Within r²SCAN, the V_Y^{0} defect in La2YPt2 (space group #127) (simulation box of 30 atoms) is found to have a density of states within about 0.4 eV of the Fermi level of 0.859 states/eV per atom.